FeCeGe₃ (I4mm, no. 107) by r²SCAN -> formation enthalpy -0.42 eV per atom
FeTaSi (Pnma, no. 62) by DFT-LDA -> average vacancy-set energy 2.54 eV